First-principles data

ScPtAl<sub>4</sub>Ge<sub>2</sub> (R-3m, no. 166); r²SCAN; average Bader volume per Sc atom 12.2 Å^3; average Bader volume per Pt atom 39.3 Å^3; average Bader volume per Al atom 7.5 Å^3; average Bader volume per Ge atom 33.5 Å^3
YCo<sub>2</sub>BC (Cmcm, no. 63); r²SCAN; ΔE<sub>f</sub> -0.26 eV atom⁻¹